Within r2SCAN+rVV10, initially clean Si(100)-p(2×2) with buckled dimers after adsorption of 3.4 HF molecules per nm² (1.18 nm² slab cell) (remark: from a provisional projection) is found to have a bond-averaged H-Si ICOHP for added H atoms with Si coordination number 1 of -6.13 eV and a mean ICOBI per H–Si bond, added H with 1 Si neighbours of 0.94.